Calculated properties

Within HISS, AgY₄Zn (space group #123) is found to have a density of states within about 0.2 eV of the Fermi level of 0.698 states/eV per atom.
The (100) surface of BaMgAl2Si (space group Imm2) (9.0 Å film) was studied in optB88-vdW, where its density of states within about 0.2 eV of the Fermi level equals 0.293 states/eV per atom.
Within LDA+SOC, NbW (space group Cmmm) is found to have a density of states within about 0.2 eV of the Fermi level of 0.608 states/eV per atom and a mean Fermi velocity of 7.539 10⁵ m/s.
Within r2SCAN, the (100) surface of Sr2MgRhO6 (space group I4/m) (8.3 Å film) (remark: not the ground state) is found to have a density of states within about 0.2 eV of the Fermi level of 0.231 states/eV per atom, a spin polarisation near the Fermi level of -99.77 % and a largest spin moment on one atom of 1.099 μB.